compound; system; method; result
monoclinic HfO2; Vac_{O}–W_{Hf} center, charge -1, spin 3/2, on the O site with 3 Hf at a mean 2.08 Å, about C1 symmetry, nucleus: Hf with 7 O at 2.05 to 2.25 Å, 3.31 Å from the atom with the most spin; HSE; "net spin on the atom (in its Voronoi cell) 0.015 electrons; net s spin on the atom (in its PAW sphere) 0.001 electrons; net d spin on the atom (in its PAW sphere) 0.011 electrons"
4H-SiC; vanadium incorporated on the Si sublattice complexed with As incorporated on the Si sublattice, 4H polytype, charge 0, spin 1, on the hexagonal site of Si and the quasi-cubic site of Si, about Cs symmetry, nucleus: Si with 4 C at 1.83 to 1.91 Å, 3.1 Å from the atom with the most spin, mean of 2 alike; HSE; "net spin on the atom (in its Voronoi cell) 0.008 electrons; net s spin on the atom (in its PAW sphere) 0.003 electrons; net p spin on the atom (in its PAW sphere) 0.004 electrons; net d spin on the atom (in its PAW sphere) -0.001 electrons"